{"compound": "SnGe3", "space_group": "C2/m", "method": "DFT-PBEsol", "volume per atom [Å^3/atom]": 25.7}
{"compound": "ZnTiO3 (zinc titanium oxide)", "space_group": "Pna2_1", "system": "(010) surface, 7.6 Å thick film", "method": "DFT-HSE06", "calculated band gap [eV]": 4.54, "lab value": "bulk ZnTiO3 (R-3): band gap = 3.1 eV"}
{"compound": "TaWN2 (tantalum tungsten nitride)", "space_group": "Imm2", "system": "(100) surface, 4.3 Å thick film", "method": "optB88-vdW", "remark": "doubtful: it includes the strain energy of another functional's geometry", "γ_surf [J m-2]": 2.92}
{"compound": "Sr2TiSnO6", "space_group": "P4/mmm", "method": "DFT-r2SCAN", "calculated band gap [eV]": 3.30}
{"compound": "VCr2AlO6 (vanadium chromium aluminum oxide)", "space_group": "R3", "method": "DFT-PBE", "remark": "not the ground state", "volume per atom [Å^3/atom]": 9.7}
{"compound": "LaCu2Si2", "space_group": "I4/mmm", "system": "Ge substituting for Si, 1 in 10", "method": "DFT-PBEsol", "N(E) within ~0.4 eV of EF [states/eV per atom]": 0.273}
{"compound": "LuGaO3 (lutetium gallium oxide)", "space_group": "C2/m", "method": "DFT-PBEsol", "average electron effective mass [m0]": 0.34}
{"compound": "(111)-oriented L12 MgAg3 surface", "system": "7.1 Å thick film", "method": "DFT-PBEsol", "electron work function [eV]": 4.32}
{"compound": "In2AlNP2", "space_group": "P3m1", "method": "DFT-PBEsol", "formation energy per atom [eV/atom]": -0.15}
{"compound": "WAsI", "space_group": "Pm", "system": "Nb substituting for W (next to 1 As, 5 I and 2 W), 12.5% Nb", "method": "r2SCAN+D3(BJ)", "remark": "doubtful: a reported test of magnetic order or of stability may not show what is said of it", "a [angstrom]": 6.262, "b [angstrom]": 3.479, "unit cell dimension c [angstrom]": 13.22, "mean distance between the dopant and its 8 nearest neighbours [angstrom]": 2.817, "per-atom volume change ΔV/V0 [%]": 1.891}
{"compound": "Al2AsSb", "space_group": "P-4m2", "system": "neutral arsenic vacancy, pure-element reservoirs, 32-atom supercell", "method": "RPBE", "remark": "doubtful: it includes the strain energy of another functional's geometry", "formation energy [eV]": 3.25}
{"compound": "HfZrC2 (hafnium zirconium carbide)", "space_group": "R-3m", "method": "DFT-PBE", "volume per atom [Å^3/atom]": 12.8}
{"compound": "SrPt2", "space_group": "Fd-3m", "system": "Au substituting for Pt, 1 in 16", "method": "PET-OMat-S (machine-learned potential)", "substitutional energy [eV]": 0.46}
{"compound": "Mg3Cd3SeTe5", "space_group": "P3m1", "system": "antimony incorporated on the magnesium sublattice (site 2 of 3), substituted fraction x = 1/9", "method": "r2SCAN+D4", "remark": "doubtful: the moment doesn't fit the electron count, so bands are partly filled on this k-mesh", "M_tot per cell [Bohr magnetons]": 0.778, "maximum atom-resolved spin moment [Bohr magnetons]": 0.221}
{"compound": "ScGe2SbTe5", "space_group": "P3m1", "system": "magnesium incorporated on the scandium sublattice, substituted fraction x = 1/4", "method": "rev-vdW-DF2", "substitutional energy [eV]": 1.77}
{"compound": "(100)-oriented ferroelectric orthorhombic ZrO2 surface", "system": "7.9 Å thick film", "method": "HSE06@PBE", "E_vac − E_CBM [eV]": 3.03, "lab value": "ZrO2 (phase not stated): electron affinity = 2.5 eV"}
{"compound": "211 MAX phase V2AlC", "system": "zinc incorporated on the aluminum sublattice, Zn doping level: 25%", "method": "DFT (LDA)", "N(E) within ~0.4 eV of EF [states/eV per atom]": 0.533}
{"compound": "(110)-oriented full-Heusler Co2FeAl surface", "system": "6.0 Å thick film", "method": "PET-OMat-S (machine-learned potential)", "γ_surf [J m-2]": 2.31}
{"compound": "(110)-oriented InSb-I surface", "system": "9.2 Å thick film", "method": "optB88-vdW", "E_vac − E_CBM [eV]": 3.84, "lab value": "electron affinity = 4.59 eV (single crystal, (110) face, photoelectric threshold minus gap)"}
{"compound": "MgB2TiO6", "space_group": "R-3", "system": "neutral boron vacancy, pure-element reservoirs, 40-atom supercell", "method": "vdW-DF-C09", "remark": "doubtful: it includes the strain energy of another functional's geometry", "formation energy [eV]": 10.40}
{"compound": "ZnCdSe2 (zinc cadmium selenide)", "space_group": "R3m", "system": "(11-20) surface, 8.3 Å thick film", "method": "HSE06@PBE", "E_vac − E_VBM [eV]": 6.32}
{"compound": "(110)-oriented inverse Heusler Mn2RuSi surface", "system": "4.0 Å thick film", "method": "DFT-PBEsol", "slab thickness between the outermost nuclei [angstrom]": 2.317}
{"compound": "K2PO3F", "space_group": "Pnma", "method": "HSE06@PBE", "calculated band gap [eV]": 6.47}
{"compound": "CrPt3Se8 (chromium platinum selenide)", "space_group": "P2/m", "system": "sheet, 2 ML", "method": "rev-vdW-DF2", "N(E) within ~0.2 eV of EF [states/eV per atom]": 0.291, "spin polarization near the Fermi level [%]": 40.90, "maximum atom-resolved spin moment [Bohr magnetons]": 2.729}
{"compound": "Ag2S", "space_group": "Cmcm", "system": "(010) surface, 6.9 Å film", "method": "DFT-r2SCAN", "average nearest-neighbor distance ⟨dNN⟩ [angstrom]": 2.403, "slab thickness between the outermost nuclei [angstrom]": 6.690, "shortest nearest-neighbor distance [angstrom]": 2.372}
{"compound": "MgCd3Te4 (magnesium cadmium telluride)", "space_group": "R3m", "system": "(11-20) surface, 4.6 Å thick film", "method": "DFT (LDA)", "remark": "doubtful: it includes the strain energy of another functional's geometry", "γ_surf [J m-2]": 0.37}
{"compound": "NaCuO2", "space_group": "C2/m", "system": "(010) surface, 8.3 Å film", "method": "HSEsol", "E_vac − E_CBM [eV]": 3.42}
{"compound": "Sb2Se2Te", "system": "neutral selenium vacancy (3-fold site) in a sheet, biaxial strain ε∥ = -1.5%, cell size 35 atoms, pure-element references", "method": "PET-MAD-S 1.6 (machine-learned potential)", "formation energy [eV]": 1.34}
{"compound": "Pt5NiSi3", "space_group": "Amm2", "system": "(010) surface, 22.5 Å film", "method": "DFT-PBEsol", "electron work function [eV]": 5.21}
{"compound": "NiSi (nickel silicide)", "system": "(001) film, ~14 Å thick, outermost Ni replaced by Pd", "method": "DFT-r2SCAN", "N(E) within ~0.2 eV of EF [states/eV per atom]": 0.307}
{"compound": "GeS", "system": "sheet", "method": "DFT-PBE", "E_vac − E_VBM [eV]": 5.01}
{"compound": "Si2GeSn", "space_group": "Pmm2", "system": "neutral tin vacancy, in-plane biaxial strain of +2%, (001)-oriented ({001} in the tetragonal setting), supercell size 32 atoms, elemental reference states", "method": "PET-OMAD-S (machine-learned potential)", "formation energy [eV]": 2.41}